Within WC, Pd5In2 (space group Cccm) (remark: doubtful: it includes the strain energy of another functional's geometry) is found to have a formation energy of -0.42 eV per atom.
Within HSE, Zr2N2Te (space group P-3m1) (remark: doubtful: it includes the strain energy of another functional's geometry) is found to have a formation energy of -1.61 eV per atom.
Within r²SCAN, Hg2Cd3S4Te (space group R3m) is found to have a formation energy of -0.52 eV per atom.
Ta₇Ge (space group #139) was studied in PET-OMat-S (machine-learned potential), where its formation energy equals -0.01 eV per atom.
Within AM05, LaYSi₂O₇ (space group #12) (ordering with C2 symmetry, 67% of pairs unlike) (remark: doubtful: it includes the strain energy of another functional's geometry) is found to have a formation energy of -3.19 eV per atom.
ScSi₂ (space group #191) was studied in HSE (remark: doubtful: it includes the strain energy of another functional's geometry), where its formation energy equals -0.36 eV per atom.
PdCo₂PtSn₂ (space group #156) was studied in DFT-LDA (remark: doubtful), where its formation energy equals -0.16 eV per atom.
ZnMg₅Se₄Te₂ (space group #156) was studied in DFT-LDA (remark: doubtful: it includes the strain energy of another functional's geometry), where its formation energy equals -0.97 eV per atom.